First-principles data

1. PdNiSi₄ (R3̄m, no. 166): r²SCAN density 5.286 g/cm³, mean distance to the nearest neighbour 2.365 Å, lattice constant a 3.938 Å, lattice constant c 19.47 Å, mean distance from the Pd site to its 8 nearest neighbours 2.469 Å
2. Ir₂RhTe₃S₆ (C2/m, no. 12): GGA-PBEsol density 7.033 g/cm³, mean distance to the nearest neighbour 2.430 Å, lattice constant a 6.168 Å, lattice constant b 10.68 Å, lattice constant c 7.885 Å, β of the conventional cell 105.1 °
3. Ti₄AuSiC₂ (P6̄m2, no. 187): r²SCAN density 6.846 g/cm³, mean distance to the nearest neighbour 2.277 Å, lattice constant a 3.055 Å, lattice constant c 13.22 Å, mean distance from the Ti site to its 3 nearest neighbours 2.115 Å
4. alpha-platinum dioxide (P3̄m1, no. 164): r²SCAN+D3(BJ) density 10.93 g/cm³, mean distance to the nearest neighbour 2.034 Å, lattice constant a 3.131 Å, lattice constant c 4.063 Å, mean distance from the Pt site to its 6 nearest neighbours 2.034 Å; vs experiment: density 10.2 g/cm³, a = 3.1, c = 4.161 Å (α, CdI2 type, powder X-ray diffraction)
5. In₂GaP₂As (C2, no. 5): HSE density 4.897 g/cm³, mean distance to the nearest neighbour 2.458 Å, lattice constant a 17.43 Å, lattice constant b 5.834 Å, lattice constant c 5.817 Å, β of the conventional cell 90.14 °
6. HfTaV₄ (F4̄3m, no. 216): r²SCAN density 10.07 g/cm³, mean distance to the nearest neighbour 2.685 Å, lattice constant a 7.189 Å, mean distance from the Ta site to its 16 nearest neighbours 3.014 Å
7. Sc₂YAlO₆ (R3̄, no. 148): r²SCAN density 4.261 g/cm³, mean distance to the nearest neighbour 1.995 Å, lattice constant a 5.467 Å, lattice constant c 13.63 Å, mean distance from the Sc site to its 6 nearest neighbours 2.148 Å
8. Ru₂IrNi (Pmm2, no. 25): r²SCAN density 14.45 g/cm³, mean distance to the nearest neighbour 2.576 Å, lattice constant a 2.669 Å, lattice constant b 3.710 Å, lattice constant c 5.257 Å, mean distance from the Ir site to its 12 nearest neighbours 2.646 Å
9. IrSiGe (Pmn2₁, no. 31): r²SCAN density 9.919 g/cm³, mean distance to the nearest neighbour 2.414 Å, lattice constant a 2.859 Å, lattice constant b 5.795 Å, lattice constant c 5.919 Å, mean distance from the Ir site to its 8 nearest neighbours 2.566 Å
10. MgMoO4 (P21/c): HSE density 1.925 g/cm³, mean distance to the nearest neighbour 1.779 Å, lattice constant a 6.034 Å, lattice constant b 10.28 Å, lattice constant c 11.88 Å, β of the conventional cell 120.4 °
11. SrCaLi₂P₂ (P3̄m1, no. 164): r²SCAN density 2.734 g/cm³, mean distance to the nearest neighbour 2.699 Å, lattice constant a 4.317 Å, lattice constant c 7.658 Å, mean distance from the Li site to its 3 nearest neighbours 2.497 Å
12. BaMgAg₂Te₂F₂ (P4mm, no. 99): r²SCAN density 6.323 g/cm³, mean distance to the nearest neighbour 2.644 Å, lattice constant a 4.201 Å, lattice constant c 9.981 Å, mean distance from the Mg site to its 4 nearest neighbours 2.303 Å
13. LiAgTe (Cmme, no. 67): HSE density 4.856 g/cm³, mean distance to the nearest neighbour 2.705 Å, lattice constant a 6.519 Å, lattice constant b 7.427 Å, lattice constant c 6.848 Å, mean distance from the Te site to its 6 nearest neighbours 2.755 Å
14. Mg₄SeTe₃ (Pm, no. 6): r²SCAN density 3.650 g/cm³, mean distance to the nearest neighbour 2.691 Å, lattice constant a 7.289 Å, lattice constant b 4.487 Å, lattice constant c 7.775 Å, β of the conventional cell 90.03 °
15. ScCd2 (P6/mmm): GGA-PBEsol density 7.218 g/cm³, mean distance to the nearest neighbour 2.886 Å, lattice constant a 4.770 Å, lattice constant c 3.150 Å, mean distance from the Cd site to its 3 nearest neighbours 2.754 Å
16. RbAgNa₂SeS (Imm2, no. 44): r²SCAN density 3.700 g/cm³, mean distance to the nearest neighbour 2.714 Å, lattice constant a 6.632 Å, lattice constant b 6.670 Å, lattice constant c 14.22 Å, mean distance from the Ag site to its 9 nearest neighbours 3.507 Å